Simulation summary

tetragonal TiNi3Cu2 in P4/mmm by DFT-PBEsol -> bulk modulus K 191 GPa
tetragonal AgZn2InS4 in I-42m by PET-MAD-S 1.6 (machine-learned potential) -> bulk modulus K 65 GPa
cubic V6PtSi in Pm-3 by DFT-r2SCAN -> bulk modulus K 223 GPa
Ga5P4Sb in I-4 by DFT-PBEsol -> bulk modulus K 76 GPa
LaCuZn2 in R3m by MACE-MPA-0 (machine-learned potential) -> bulk modulus K 59 GPa
Zr6ZnP2 in P-62m by PET-OMat-S (machine-learned potential) -> bulk modulus K 122 GPa
rhombohedral BaCuZn2 in R3m by PET-OMAD-S (machine-learned potential) -> bulk modulus K 46 GPa
LaPt4Al3 in R-3m by DFT-HSE06 -> bulk modulus K 140 GPa